Simulation summary

crystal  method  remark  298 K activation enthalpy for the singlet channel measured from the separated-reactant asymptote [kJ/mol]
the gas-phase protolysis In(CH3)3 + CH3CH2OH → In(CH3CH2O)(CH3)2 + CH4  PBE0-D3(BJ)//ωB97X-D3(BJ)  the same calculation in ωB97M-V missed its lab check on activation energies  23.6